DFT results

Au2RbK2CsP2 (Pm) by PBEsol -> arithmetic mean of the Voigt and Reuss shear moduli 7.97 GPa, E_VRH 21.33 GPa, highest Γ-point phonon frequency of the simulation cell 312.5 cm⁻¹, ΔE_mix vs. Pm Cs3RbAu2P2 and Pm K3RbAu2P2 10.41 meV atom⁻¹, Poisson's ratio (Voigt–Reuss–Hill average) 0.338, longitudinal wave velocity of the polycrystalline aggregate 2.493 km s⁻¹
Mg4BrClI6 (Cm) by PET-OMAD-S+D3(BJ) (machine-learned potential) -> arithmetic mean of the Voigt and Reuss shear moduli 13.87 GPa, E_VRH 34.66 GPa, highest Γ-point phonon frequency of the simulation cell 284.5 cm⁻¹, ΔE_mix vs. Pm Mg2BrI3 and Pm Mg2ClI3 -0.025 meV atom⁻¹, Poisson's ratio (Voigt–Reuss–Hill average) 0.250
CGe12Si3 (P3m1) by PET-OMAD-S (machine-learned potential) -> arithmetic mean of the Voigt and Reuss shear moduli 43.19 GPa, E_VRH 108.6 GPa, C11 131.6 GPa, C12 48.78 GPa, C13 37.30 GPa, C33 160.0 GPa
Li6SbAs (P-6m2), superlattice with a 1 + 1 repeat by PET-OMAD-S (machine-learned potential) -> arithmetic mean of the Voigt and Reuss shear moduli 25.42 GPa, E_VRH 59.84 GPa, highest Γ-point phonon frequency of the simulation cell 458.1 cm⁻¹, Poisson's ratio (Voigt–Reuss–Hill average) 0.177, longitudinal wave velocity of the polycrystalline aggregate 4.790 km s⁻¹, S-wave velocity of the polycrystalline material 3.000 km s⁻¹
LiCaP (P63/mmc) by MACE-MPA-0 (machine-learned potential) -> arithmetic mean of the Voigt and Reuss shear moduli 35.31 GPa, E_VRH 84.29 GPa, C11 105.0 GPa, C12 27.29 GPa, C13 21.43 GPa, C33 70.76 GPa
Bi3SbSe6 (Pm) by rVV10 -> arithmetic mean of the Voigt and Reuss shear moduli 21.49 GPa, E_VRH 54.12 GPa, highest Γ-point phonon frequency of the simulation cell 176.5 cm⁻¹, ΔE_mix vs. R-3m Bi2Se3 and R-3m Sb2Se3 0.768 meV atom⁻¹, Poisson's ratio (Voigt–Reuss–Hill average) 0.259
KAsS2 (P-3m1) by PET-OMat-S+D3(BJ) (machine-learned potential) -> arithmetic mean of the Voigt and Reuss shear moduli 28.69 GPa, E_VRH 72.21 GPa, C11 85.28 GPa, C12 30.82 GPa, C13 29.78 GPa, C33 97.41 GPa
Mg2GeSe4 (Fd-3m) by PBEsol -> arithmetic mean of the Voigt and Reuss shear moduli 22.16 GPa, E_VRH 59.10 GPa, C11 81.54 GPa, C12 48.03 GPa, C44 26.71 GPa, Poisson's ratio (Voigt–Reuss–Hill average) 0.334
cubic perovskite BaSiO3 by LDA -> arithmetic mean of the Voigt and Reuss shear moduli 146.7 GPa, E_VRH 358.8 GPa, C11 316.4 GPa, C12 165.6 GPa, C44 228.6 GPa
Rh2PtCu2Al3 (Cmm2) by PET-MAD-S 1.6 (machine-learned potential) -> arithmetic mean of the Voigt and Reuss shear moduli 56.50 GPa, E_VRH 152.3 GPa, Poisson's ratio (Voigt–Reuss–Hill average) 0.348, longitudinal wave velocity of the polycrystalline aggregate 5.089 km s⁻¹, S-wave velocity of the polycrystalline material 2.456 km s⁻¹, θD from elastic constants 345.2 K
AuAgCa2P2 (C2/m) by PET-MAD-S 1.6 (machine-learned potential) -> arithmetic mean of the Voigt and Reuss shear moduli 37.68 GPa, E_VRH 95.40 GPa, highest Γ-point phonon frequency of the simulation cell 310.3 cm⁻¹, ΔE_mix vs. P63/mmc CaAuP and P63/mmc CaAgP 4.069 meV atom⁻¹, Poisson's ratio (Voigt–Reuss–Hill average) 0.266, longitudinal wave velocity of the polycrystalline aggregate 4.462 km s⁻¹
Sr2SbBr (P4/mmm) by AM05 -> arithmetic mean of the Voigt and Reuss shear moduli 19.61 GPa, E_VRH 48.51 GPa, C11 52.22 GPa, C12 25.83 GPa, C13 5.56 GPa
ZrPbK2Te4 (P2/m) by PBEsol -> arithmetic mean of the Voigt and Reuss shear moduli 17.33 GPa, E_VRH 43.38 GPa, Poisson's ratio (Voigt–Reuss–Hill average) 0.252, longitudinal wave velocity of the polycrystalline aggregate 3.112 km s⁻¹, S-wave velocity of the polycrystalline material 1.793 km s⁻¹
Zn6Se2Te3S (P1) by SevenNet-0+D3(BJ) (machine-learned potential) -> arithmetic mean of the Voigt and Reuss shear moduli 15.49 GPa, E_VRH 42.72 GPa, highest Γ-point phonon frequency of the simulation cell 243.3 cm⁻¹, ΔE_mix vs. Cc Zn3SeTe2 and Cc Zn3SeS2 18.85 meV atom⁻¹, Poisson's ratio (Voigt–Reuss–Hill average) 0.379, longitudinal wave velocity of the polycrystalline aggregate 3.838 km s⁻¹
Ga3As3Te4Se2 (P-1) by PET-OMAD-S (machine-learned potential) -> arithmetic mean of the Voigt and Reuss shear moduli 25.07 GPa, E_VRH 64.94 GPa, Poisson's ratio (Voigt–Reuss–Hill average) 0.295, longitudinal wave velocity of the polycrystalline aggregate 3.668 km s⁻¹, S-wave velocity of the polycrystalline material 1.978 km s⁻¹, θD from elastic constants 228.5 K
Cu2Rb3CsO4 (Amm2) by SevenNet-l3i5 (machine-learned potential) -> arithmetic mean of the Voigt and Reuss shear moduli 10.08 GPa, E_VRH 26.20 GPa, Poisson's ratio (Voigt–Reuss–Hill average) 0.300, longitudinal wave velocity of the polycrystalline aggregate 2.982 km s⁻¹, S-wave velocity of the polycrystalline material 1.595 km s⁻¹, θD from elastic constants 183.0 K
AlPd2ScSr (I-4m2) by MACE-MPA-0 (machine-learned potential) -> arithmetic mean of the Voigt and Reuss shear moduli 24.35 GPa, E_VRH 64.03 GPa, C11 78.05 GPa, C12 48.31 GPa, C13 44.95 GPa, C33 86.95 GPa
SrMg2Sn2 (I4/mmm) by MACE-MPA-0 (machine-learned potential) -> arithmetic mean of the Voigt and Reuss shear moduli 17.39 GPa, E_VRH 44.69 GPa, C11 63.59 GPa, C12 16.01 GPa, C13 20.64 GPa, C33 70.58 GPa
PtCo3Si8 (Pm-3m) by PET-OMAD-S (machine-learned potential) -> arithmetic mean of the Voigt and Reuss shear moduli 60.55 GPa, E_VRH 161.2 GPa, highest Γ-point phonon frequency of the simulation cell 412.6 cm⁻¹, ΔE_mix vs. Fm-3m CoSi2 and Fm-3m PtSi2 -9.350 meV atom⁻¹, Poisson's ratio (Voigt–Reuss–Hill average) 0.331, longitudinal wave velocity of the polycrystalline aggregate 6.204 km s⁻¹
Ba2AlAsO6 (Fm-3m) by MACE-MPA-0 (machine-learned potential) -> arithmetic mean of the Voigt and Reuss shear moduli 76.29 GPa, E_VRH 196.9 GPa, C11 190.7 GPa, C12 139.4 GPa, C44 152.0 GPa, Poisson's ratio (Voigt–Reuss–Hill average) 0.290
ZrYB4 (P6/mmm), superlattice with a 1 + 1 repeat by MACE-MPA-0 (machine-learned potential) -> arithmetic mean of the Voigt and Reuss shear moduli 184.6 GPa, E_VRH 434.4 GPa, C11 483.1 GPa, C12 74.97 GPa, C13 126.3 GPa, C33 395.9 GPa
TaCrBa2SO5 (I4mm) by SevenNet-0 (machine-learned potential) (remark: not the ground state) -> arithmetic mean of the Voigt and Reuss shear moduli 56.19 GPa, E_VRH 141.3 GPa, C11 266.6 GPa, C12 34.38 GPa, C13 60.72 GPa, C33 101.3 GPa
GaCuPdIr (F-43m) by PET-OMAD-S (machine-learned potential) -> arithmetic mean of the Voigt and Reuss shear moduli 58.58 GPa, E_VRH 159.9 GPa, C11 226.1 GPa, C12 181.7 GPa, C44 109.6 GPa, Poisson's ratio (Voigt–Reuss–Hill average) 0.364
Ba4PBr5 (Immm) by PBEsol -> arithmetic mean of the Voigt and Reuss shear moduli 11.69 GPa, E_VRH 29.89 GPa, highest Γ-point phonon frequency of the simulation cell 200.6 cm⁻¹, Poisson's ratio (Voigt–Reuss–Hill average) 0.279, longitudinal wave velocity of the polycrystalline aggregate 2.989 km s⁻¹, S-wave velocity of the polycrystalline material 1.656 km s⁻¹